Calculated properties

RPBE//r2SCAN+rVV10 run on clean Si₀.₅Ge₀.₅(001) 2x1, reaction SiH4(g) → SiH3* + H* (dissociative adsorption) at the two atoms of one dimer (bare Si and bare Si), surface cell area 2.46 nm² (remark: not checked against measurements; one random arrangement of the alloy) finished: adsorption energy before reaction (negative if bound) = 0.11 eV, energy of the product relative to the separated reactants = -1.59 eV
r2SCAN+rVV10 run on clean Ru(0001) slab, etch step NF3(g) → F (on 2 Ru) + 2 F (each on 3 Ru) + N (on 1 Ru) (NF3 breaking its N-F bond), surface unit cell of 1.01 nm² (remark: not checked against measurements) finished: adsorption energy before reaction (negative if bound) = -0.63 eV, E(product) − E(separated reactants) = -7.36 eV
rev-vdW-DF2//r2SCAN+rVV10 run on amorphous HfO2 with 6.7 F per nm², etch step HBr(g) → Br (on 1 Hf) + H (on 1 O) (HBr splitting its H-Br bond, starting over Hf and O), 1.19 nm² cell (remark: not checked against measurements; one patch of a glass that a learned potential made; the surface is metastable, as it has a lower form) finished: adsorption energy before reaction (negative if bound) = -0.47 eV, E(product) − E(separated reactants) = -0.90 eV
RPBE//r2SCAN+rVV10 run on bare Ir(111), reaction H2O → OH* + H* (dissociative adsorption), 1.02 nm² cell (remark: not checked against measurements) finished: adsorption energy before reaction (negative if bound) = -0.03 eV, energy of the product relative to the separated reactants = 0.46 eV, reaction energy for the lowest-energy site found, from separated reactants to product = 0.50 eV
r2SCAN+rVV10 run on α-AlF₃(011̄2), 5c site, ligand transfer F* + SiCl2(CH3)2 → Cl* + SiFCl(CH3)2, which hands Cl to a top Al atom (originally bonded to 5 F), surface unit cell of 1.92 nm² (remark: not checked against measurements) finished: adsorption energy before reaction (negative if bound) = -1.02 eV, energy of reaction from the isolated reactants to the adsorbed products, without desorption = -1.20 eV
r2SCAN+rVV10 run on H-covered Si(100)-(2×1) at 1 ML (one H per dimer atom), reaction Si-H* + ZrCl4 → Si-ZrCl3* + HCl (ligand exchange on a hydrogen-ended surface), surface cell area 1.18 nm² (remark: not checked against measurements) finished: adsorption energy before reaction (negative if bound) = -0.47 eV, reaction energy with both reactants and products at infinite separation = 1.39 eV, energy of reaction from isolated reactants to adsorbed products, before any product desorbs = 0.98 eV, desorption energy of the volatile product = 0.42 eV
HSE06-D3(BJ)//r2SCAN+rVV10 run on β-Si₃N₄(0001) (Cl: 6.0 nm⁻², NH: 6.0 nm⁻²), etch step (*N)2(*NH)SiCl + HCl(g) → (*N)2SiCl2···*NH2 (HCl adding across the Si-N back bond (to *NH)), 1.50 nm² supercell (remark: not checked against measurements) finished: reactant adsorption energy (negative if bound) = -0.19 eV, E(product) − E(separated reactants) = 1.72 eV
HSE06-D3(BJ)//r2SCAN+rVV10 run on H-passivated GaN(0001) (2×2) surface with N adatoms, reaction GeH4(g) + H* → GeH3* + H2(g) (exchange with a surface group; the molecule's H atom bonds to the surface group's H atom, and the rest of the molecule stays on the surface) at a surface N adatom, surface cell area 1.05 nm² (remark: not checked against measurements) finished: adsorption energy before reaction (negative if bound) = -0.39 eV, reaction energy with both reactants and products at infinite separation = -0.01 eV, energy of reaction from isolated reactants to adsorbed products, before any product desorbs = -0.12 eV, desorption energy of the volatile product = 0.11 eV